First-principles data

compound; space group; method; mean ε2 over 800–2500 nm (interband only, no Drude term)
La3IrGa3Sn2; P-62m; DFT (r2SCAN); 23
Ba2Pd6P3; P-62m; DFT (r2SCAN); 26
BaAu8Zn4; I4/mmm; DFT (r2SCAN); 59
Sr2MgPd3Sb4; P-4m2; DFT (r2SCAN); 25
Zr2PN; P6_3/mmc; DFT (r2SCAN); 39
FeCo4; R-3m; DFT (r2SCAN); 23
Zr2Ni2Zn; P4/mbm; DFT (r2SCAN); 44
Zr4ZnAs; P4/mcc; DFT (r2SCAN); 40
SrAu12Al6; R-3m; DFT (r2SCAN); 67
La2Rh4InSn3; P-4m2; DFT (r2SCAN); 34
La2CoB10; Pbam; DFT (r2SCAN); 12
Ta2Nb5; R-3m; DFT (r2SCAN); 12